CAM-B3LYP predicts that a Sn<sub>Al</sub> center (site 1 of 2) in monoclinic CaAl<sub>2</sub>O<sub>4</sub> [P2<sub>1</sub>/m] (substituted fraction x = 1/8) has a computed gap between filled and empty levels of 4.105 eV, a net spin moment of the cell of 1 μB and a largest spin moment on one atom of 0.318 μB.
DFT-LDA predicts that hexagonal TiW<sub>2</sub>NbSe<sub>8</sub> [P-6m2] has a density of states within about 0.4 eV of the Fermi level of 0.367 states/eV per atom.
BEEF-vdW gives the (110) surface of Cs2TaF2Br4 [C2/m] (12.2 Å film) (remark: doubtful: it includes the strain energy of another functional's geometry) a surface energy of 0.1 J/m².
DFT (PBEsol) predicts that monoclinic Mg<sub>4</sub>ZnCdO<sub>6</sub> [Pm] has a density of 5.082 g/cm³, a mean distance to the nearest neighbour of 2.119 Å, a lattice constant a of 5.302 Å, a lattice constant b of 3.048 Å, a lattice constant c of 7.501 Å and a β of the conventional cell of 90.05 °.
r2SCAN+D3(BJ)-ATM gives a sheet of NbSe2Br2 [C2/m] (2 layers) a cleavage energy of 0.2 J/m².
LAK predicts that a neutral Cd<sub>Li</sub> center in cubic Li<sub>2</sub>CdGe [Fm-3m] (32-atom host supercell, chemical potentials taken from the elemental phases) (remark: doubtful: it includes the strain energy of another functional's geometry) has a formation energy of 1.1 eV.
HSE06 hybrid DFT predicts that orthorhombic Na<sub>4</sub>C<sub>4</sub>P<sub>3</sub>N [Fmm2] has a computed band gap of 3.9 eV.
EV93 gives monoclinic Au<sub>8</sub>CuGe<sub>2</sub> [C2/m] a density of states within about 0.4 eV of the Fermi level of 0.299 states/eV per atom.